Computed values

r²SCAN+rVV10 predicts that one Xe atom in amorphous SiO2 with one OH group to six Si (modelled as Si36O75H6) (at one cell's bottleneck, centred 1.1 Å from the nearest atom of the undisturbed glass, closest contact Xe to H 2.69 Å) (remark: the glass is a bond-switching model) has a jump length across the barrier of 5.7 Å, a largest net host-atom displacement for the hop across the barrier of 1.0 Å, a saddle-point energy of that single hop relative to its higher-energy endpoint (lower-precision settings) of 0.26 eV and an ETS − E(deeper site) for that single hop at coarser settings of 0.91 eV.

scalar-relativistic PBE0 gives a neutral Ga atom interacting with a neutral Ir atom in vacuum (pair energy minus the sum of the isolated-atom energies, lowest state found) (remark: not checked against measurements; lacks spin-orbit coupling, which matters here) a pair interaction energy at an interatomic distance of 1 Å of 176.8 eV, a pair interaction energy at an interatomic distance of 1.1 Å of 110.4 eV, a pair interaction energy at an interatomic distance of 1.2 Å of 69.28 eV, a pair interaction energy at an interatomic distance of 1.3 Å of 43.14 eV, a pair interaction energy at an interatomic distance of 1.4 Å of 26.25 eV and a pair interaction energy at an interatomic distance of 1.5 Å of 15.35 eV.

ωB97X-D3(BJ) gives gaseous Mo(NtBu)2Br (name: bromobis(tert-butylimido)molybdenum) a centre-to-ligand Mo–N distance of 1.718 Å, a Mo–Br interatomic distance of 2.453 Å, an angle between the Mo–Br and Mo–N bonds of 120 deg and an angle N-Mo-N of 112 deg.

ωB97M(2) with measured sublimation enthalpies predicts that the reaction Rh(cod)Cp(g) + 26 H2O(g) → Rh(s) + 13 CO2(g) + 69/2 H2(g) (cod: 1,5-cyclooctadiene) (remark: the same calculation in ωB97M-V missed its lab check) has a change in enthalpy on reaction, ΔH, at 298 K of 10.09 eV.

PBE0-D3(BJ)//ωB97X-D3(BJ) predicts that the gas-phase dissociation SiH3(hfac) → SiH3 + hfac (hfac: hexafluoroacetylacetonato) (remark: not checked against measurements) has a BDE at 0 K of 3.94 eV.

rev-vdW-DF2 gives the band of the Si-H stretch of SiH bonded to three Si (one mode per cell) at the reacting site after the step GeH4(g) → GeH3* + H* (at two neighbouring top atoms (bare Si and bare Si)) on otherwise H-covered Si(111) (1.2 nm² cell) (remark: the product may have lower forms) a mean internuclear distance r of the bonds taking part in the stretch of 1.508 Å.

LAK on r²SCAN geometries gives an O atom (bonded to 1 Ga and 2 Zn; to 2 Ga and 2 Zn without the defect; 3.05 Å from the defect) at an O vacancy holding one H (charge -1; as H on metal; the missing O was bonded to 2 In and 2 Zn; nearest metals Zn at 1.5 Å, Zn at 2.1 Å, In at 2.5 Å, In at 2.5 Å and In at 2.9 Å) in amorphous indium gallium zinc oxide with an atomic ratio of In:Ga:Zn = 2:1:1 (remark: such values missed their lab check; a learned potential made the glass; it may ionize in a larger cell; metals trap two of the electrons, and in HSE06 such forms are almost never as stable as charge +1; includes a lasting rearrangement of the glass) an electric quadrupole coupling constant C_Q of the O-17 nucleus of 2.54 MHz.

r²SCAN-D4//ωB97X-D3(BJ) gives gaseous PdI (name: palladium monoiodide) (remark: not checked against measurements; includes a large, rough spin-orbit shift; a ground state's spin is unsure) an adiabatic ionization potential of 8.62 eV.

r²SCAN+rVV10 on rev-vdW-DF2 geometries predicts that an ordered monolayer of the phosphonic acid C12H27O3P (R-PO(OH)2 → RPO3* + H2, R = dodecyl) on bare Cu(111) (4.55 molecules per nm², 1 per cell) (remark: not checked against measurements) has an energy change per molecule on reaction of the gas with the uncoated surface (negative if energy is released) of -1.88 eV and a work function of the surface without the monolayer of 4.96 eV.

PBE0-D3(BJ)//ωB97X-D3(BJ) gives the gas-phase dissociative electron attachment e⁻ + SiEt(NMe2) → SiEt + NMe2⁻ (remark: not checked against measurements) a thermochemical threshold at 0 K of 3.45 eV.

optB86b-vdW gives a parallel bilayer of H-MoTe2 sliding from AbA BcB to AbA CaC stacking (at -1% biaxial strain, sites lettered from the bottom, anions in capitals) (remark: not checked against measurements; sensitive to the choice of valence shells) an interlayer binding energy of 24.80 meV/Å^2, a sliding barrier ΔE of 20.87 meV per unit cell, an interlayer sliding barrier per unit area of 1.986 meV/Å^2 and an ideal interlayer shear strength of 501 MPa.

ωB97X-D3(BJ) predicts that gaseous CH2C≡CH⁻ (singlet, anion of: propargyl radical) has a zero-point energy correction of 1.113 eV, a lowest harmonic frequency of 386 cm⁻¹ and a maximum harmonic wavenumber ν̃_max of 3181 cm⁻¹.

PBEsol ΔSCF on r²SCAN geometries gives an added Si atom (bonded to 4 O at 1.62 to 1.68 Å; 3.4 Å into the amorphous HfO2 from the electrode's outer plane) at Si on Hf's site (3.4 Å into the amorphous HfO2 from the electrode's outer plane) in a stack of pair of (001) TiN electrodes separated by amorphous HfO2 and amorphous SiO2 (stack enriched in O by 1.7 atoms/nm²) (remark: atoms' shifts narrowly missed their lab check; one small model of the interface; includes a wider rearrangement of the stack; the shift's zero is unsure by a few tenths of an eV; the frozen core made Si's shifts 12% too large in test molecules; includes this model's interface dipole) a ΔEB(Si 2p) relative to the mean EB 3 to 5.5 Å from the metal in amorphous SiO2 without the defect of -0.29 eV, a Si 2p initial-state BE shift relative to the average for atoms between 3 and 5.5 Å from the metal in pristine amorphous SiO2 of 0.17 eV and a final-state contribution to the Si 2p core-level shift relative to the average line 3 to 5.5 Å from the metal in defect-free amorphous SiO2 of -0.46 eV.

ωB97M-V without VV10//ωB97X-D3(BJ) gives gaseous HfCl2(OMe) (name: dichloro(methoxo)hafnium) (remark: not checked against measurements) an isotropic static electronic polarizability of 13.6 Å^3.

PBEsol ΔSCF on r²SCAN+rVV10 geometries predicts that a surface Co atom (bonded to 7 Si, and to Si of the adsorbate; 0.5 Å below the adsorbate-free surface's top heavy atom) beside reacted SiH2(NEt2)2 (split into C8H21N2Si (on Co and Si) and H (on Co)) on clean Si-Co-Si trilayer-terminated CoSi2(111) (θ = 0.91 nm⁻²) (remark: its lab check passed, but had no case like this; other products may be lower) has a Co 2p3/2 relative binding energy (substrate line set to zero) of 0.29 eV.

r²SCAN+rVV10 predicts that perovskite SrTiO3 with 1 Ti replaced by Hf in a supercell of 4 formula units (epitaxial (001) film, -1% in-plane biaxial strain, P4 symmetry, axes apc ≤ bpc) (remark: this method missed its lab check; functionals give different space groups; for one orientation of the dopants; the cell is polar, so this may be a frozen ferroelectric's response; r2SCAN+rVV10 missed a lab check of how strain shifts anatase's soft mode; omits the quantum motion that keeps real SrTiO3 non-polar) has a soft TO mode frequency for E ∥ a of 43 cm⁻¹, a soft-mode frequency along the b axis of 43 cm⁻¹, a soft-mode frequency along the c axis of 169 cm⁻¹, a soft-mode dielectric strength normalised to the sum over all polar phonons (E ∥ a) of 0.27, a soft-mode share of the b-axis lattice permittivity of 0.27 and a ratio of the soft-mode dielectric strength to the ionic permittivity along c of 0.29.